## delafossite CoCuO2 [R-3m, no. 166], temperature: 300
r2SCAN results
c-axis κ_lat at 300 K from first-principles Boltzmann transport (r²SCAN): 110.87 W m-1 K-1